## CrPtNi₃ (C2/m)
r2SCAN+rVV10 results
density of states within about 0.2 eV of the Fermi level: 1.416 states/eV per atom

## Y₃GaSe₂(010) (Immm), 5.7 Å film
r2SCAN+rVV10 results
density of states within about 0.2 eV of the Fermi level: 0.315 states/eV per atom

## ordered InP₀.₅As₀.₅ (P4/mmm)
mBEEF results
density of states within about 0.2 eV of the Fermi level: 0.511 states/eV per atom
mean Fermi velocity: 6.792 10⁵ m/s

## TaRh₅Ga₄ (P4/mmm)
r²SCAN results
density of states within about 0.2 eV of the Fermi level: 0.326 states/eV per atom

## Ta₄AuSiC₂ (P6̄m2)
PBEsol results
density of states within about 0.2 eV of the Fermi level: 0.462 states/eV per atom
shear modulus (Hill average): 92.70 GPa
Young's modulus (Hill average): 245.8 GPa
elastic constant C11: 325.8 GPa
elastic constant C12: 155.5 GPa
elastic constant C13: 207.5 GPa

## VSn2, (0001) film, about 7 Å thick, with Pb for the outermost Sn
WC results
remark: doubtful
density of states within about 0.2 eV of the Fermi level: 0.918 states/eV per atom
spin polarisation near the Fermi level: 12.49 %

## perovskite sodium iron trifluoride(100), 8.5 Å film
WC results
density of states within about 0.2 eV of the Fermi level: 0.615 states/eV per atom
spin polarisation near the Fermi level: -100 %
largest spin moment on one atom: 3.663 μB

## Sr₆AlSb₂(101̄0) (P6̄2m), 14.9 Å film
BLYP results
density of states within about 0.2 eV of the Fermi level: 0.641 states/eV per atom